DFT results

Q: What does TM give for SrAgZnGa (R3m) (remark: doubtful: it includes the strain energy of another functional's geometry)?
A: The enthalpy of formation is -0.21 eV/atom.

Q: What does PET-MAD-S 1.6 (machine-learned potential) give for tetragonal Zn2GaPN4 (No. 82)?
A: The enthalpy of formation is -0.63 eV/atom.

Q: What does r2SCAN+SOC give for monoclinic InGaB3Sb5 (No. 8) (remark: doubtful: it includes the strain energy of another functional's geometry)?
A: The enthalpy of formation is 0.27 eV/atom.

Q: What does MACE-MPA-0 (machine-learned potential) give for WMoCuAl9 (P312)?
A: The enthalpy of formation is -0.18 eV/atom.

Q: What does r2SCAN give for tetragonal MgSc3Cu2 (No. 123)?
A: The enthalpy of formation is -0.21 eV/atom.

Task: estimate the optB88-vdW result for orthorhombic Nb3Ru6In2Ga (No. 71) (remark: doubtful: it includes the strain energy of another functional's geometry).
Answer: enthalpy of formation -0.28 eV/atom

Task: estimate the PBEsol result for cubic BaCoIn3 (No. 221).
Answer: enthalpy of formation -0.28 eV/atom

Q: What does LDA give for triclinic CaInAlCl5F (No. 1)?
A: The enthalpy of formation is -2.13 eV/atom.

Q: What does rev-vdW-DF2 give for tetragonal Ga4AlAs5 (No. 82) (remark: doubtful: it includes the strain energy of another functional's geometry)?
A: The enthalpy of formation is -0.35 eV/atom.

Q: What does MACE-MPA-0 (machine-learned potential) give for tetragonal WRuCu2 (No. 139)?
A: The enthalpy of formation is 0.25 eV/atom.

Task: estimate the LDA result for tetragonal TiIr2In (No. 123).
Answer: enthalpy of formation -0.49 eV/atom

Task: estimate the r2SCAN+rVV10 result for HfSnSSe3 (Cm).
Answer: enthalpy of formation -1.08 eV/atom

Q: What does r2SCAN give for trigonal Mo3Ge2Sn (No. 156)?
A: The enthalpy of formation is 0.61 eV/atom.

Task: estimate the PET-OMat-S (machine-learned potential) result for rhombohedral TaMo4 (No. 166).
Answer: enthalpy of formation -0.10 eV/atom

Q: What does rev-vdW-DF2 give for Mg3ZrIr4 (P4/mmm) (remark: doubtful: it includes the strain energy of another functional's geometry)?
A: The enthalpy of formation is -0.47 eV/atom.

Q: What does vdW-DF-cx give for rhombohedral Cs3AuC4N4 (No. 161)?
A: The enthalpy of formation is -0.29 eV/atom.